Calculated properties

compound; symmetry; case; method; mean outward relaxation of the nearest neighbours around the defect [angstrom]; max. displacement of host atoms [angstrom]
monoclinic ordered CdS0.375Se0.375Te0.25; Pm; neutral vacant S site (site 1 of 2), periodic cell with 32 atoms; hybrid DFT (HSE06); -0.208; 0.576
rhombohedral IrKS2; R-3m; neutral vacant Ir site, periodic cell with 28 atoms; DFT (r2SCAN); 0.243; 0.245